First-principles data

Crystal & Symmetry & Case & expt. & Theory & Remark & Result \\
\hline
Sn₃Ba₄O₁₀ & I4/mmm & electron self-trapping & - & r²SCAN & no self-trapped carrier was found & polaron stabilization energy 0.00 eV \\
tungsten & - & vacancy-assisted diffusion of substitutional germanium on tungsten sites & - & r²SCAN & - & energy barrier for three-dimensional migration 2.26 eV; highest saddle-point energy for solute jumps 0.20 eV; Arrhenius activation energy for diffusion 5.30 eV; vacancy formation energy 3.67 eV; E_bind of the vacancy-impurity complex (attractive if > 0) 0.64 eV \\
AlInAg₂Te₄ & I4̄ & - & - & r2SCAN+rVV10 & - & minimum Al–Te interatomic distance 2.63 Å; minimum Ag–Te interatomic distance 2.77 Å; minimum In–Te interatomic distance 2.80 Å \\
W₂BaTeO₉ & P2₁ & antimony incorporated on the tellurium sublattice (SbTe), at the chemical potential limit most favorable to the defect & - & r2SCAN with HSE06 band edges & further charges may be stable & defect formation energy at mid-gap 0.92 eV \\
CuBS2 & P21 & (100) surface, ending in S over Cu, from the bulk band edges & - & HSE & - & ionization potential (IP) 6.09 eV \\
wurtzite ZnO & P63mc & Au on Zn's site & ZnO (P63mc): defect level above the valence band = 450 meV (for Au, acceptor, on Zn site), defect level above the valence band = 450 meV (for Au, acceptor, approximate) & HSE & - & (+/0) thermodynamic transition level above the valence band edge 0.51 eV; (+/0) thermodynamic transition level below the conduction band edge 2.02 eV; (0/-) thermodynamic transition level above the valence band edge 1.55 eV; (0/-) thermodynamic transition level below the conduction band edge 0.98 eV \\
(0 1 0)-oriented Bi₂Sc₃Te surface & C2/m & Sc₂BiTe-terminated, with Sc₂Bi₂ beneath & - & r2SCAN+rVV10 & - & tensile surface stress τ averaged over in-plane directions 1.0 N/m \\
(0 0 1)-oriented CuAu-ordered AlGaN₂ surface & P4̄m2 & terminated by a half-occupied layer of Ga, with N beneath, from the bulk band edges & - & r²SCAN & - & ionization potential (IP) 4.87 eV \\